Calculated properties

* Ba2ZnO3 [No. 71], uniaxial strain ε = +2% along [100]: GLLB-SC calculated energy gap 2.83 eV